DFT results

When the Ru(0001)/w-AlN(0001)/Ru(0001) junction in short circuit (6 cation planes thick, hcp Ru strained to fit the film, abrupt single-domain model) is calculated with r²SCAN+rVV10 (remark: not checked against measurements; the film is so thin that its interfaces distort its middle), the P_z(film center)/P_z(bulk) is 100 %. We ran scalar-relativistic r²SCAN on an isolated neutral Ar–Zr atom pair (lowest electronic state identified) and found that its HOMO energy at 2 Å is -3.26 eV, its HOMO energy at 2.2 Å is -2.70 eV, its HOMO energy at 2.4 Å is -2.82 eV, its HOMO energy at 2.6 Å is -2.93 eV, its HOMO energy at 2.8 Å is -3.02 eV and its HOMO energy at 3 Å is -3.08 eV. When GaMe3 adsorbed on bare amorphous InGaZnO4 (non-dissociative adsorption, θ = 0.86 nm⁻²) is calculated with rev-vdW-DF2//r²SCAN+rVV10 (remark: not checked against measurements; one small patch, and a learned potential made the glass; at best metastable, as a reacted form is lower in r2SCAN+rVV10), the adsorption energy, negative when adsorption is favourable is -1.31 eV. We ran ωB97M-V//r²SCAN+rVV10 on the etch step *GaCl + HCl(g) → *GaCl-Cl + H (on 1 N) (HCl splitting its H-Cl bond) on GaN(0001), with three Cl for every four top Ga atoms (N site, starting N-Ga bonds (Å): 1.93, 1.94, 1.95, 1.98, cell 1.05 nm²) (remark: not checked against measurements; a higher saddle may lie on the way; a lower path may exist; the polar slab has an unscreened field; the saddle covers only a later part of the step) and found that its intrinsic activation energy (relative to the adsorbed reactant) is 2.25 eV, its energy of the TS referenced to the separated reactants is 2.06 eV and its overall barrier (largest rise from any state to a later one) is 2.25 eV. When a Hf_i center in monoclinic HfO2 (charge -1, spin 1/2, about C1 symmetry, nucleus: Hf with 7 O at 2.03 to 2.27 Å, 5.09 Å from the atom with the most spin) is calculated with hybrid DFT (HSE06) (remark: hardly checked against measurements for such a metal; the orbital term is left out, and may be large; the isotropic part lacks core polarization), the isotropic component of the ¹⁷⁷Hf hyperfine tensor is 11.1 MHz and the axial hyperfine constant b of hafnium-177 with A∥ = a + 2b is -0.32 MHz. When the gas-phase dissociative electron attachment e⁻ + SiMe2(OH) → SiMe2⁻ + OH is calculated with PBE0-D3(BJ)//ωB97X-D3(BJ) (remark: not checked against measurements), the thermochemical threshold at 0 K is 3.81 eV. When the reaction SiN(C(CH3)(NCH(CH3)2))(CH(CH3)2)* → iPr-amd* + Si* on Co/Si-terminated CoSi(100) (iPr-amd: N,N'-diisopropylacetamidinate) is calculated with RPBE//rev-vdW-DF2 (remark: not checked against measurements), the reaction energy at infinite separation of the adsorbed species is -0.32 eV. When Zr_Ga at the 180° (21-30) domain wall in wurtzite GaN (array of kinks spaced 2.5 cells apart on an IDB*, wall moves as the kinks move, defect of charge +1, wall area 87 Å²/defect) is calculated with HSE06 on r²SCAN+rVV10 geometries (remark: not checked against measurements), the total barrier to moving the same area of domain wall with no defect present is 1.137 eV.